Calculated properties

Q: What does LAK on r2SCAN geometries give for an In atom (bonded to 5 O; 3.57 Å from the defect) at an O vacancy (charge 0; the missing O was bonded to 2 In and 1 Ga; nearest metals Ga at 1.6 Å, In at 1.8 Å, In at 2.4 Å, Ga at 3.4 Å and In at 3.6 Å) in InGaZnO₄ in a low-density amorphous state at 4.75 g/cm³ (remark: such values missed their lab check, which had only other elements; a learned potential made the glass)?
A: The ¹¹⁵In NQCC (C_Q) is 74 MHz.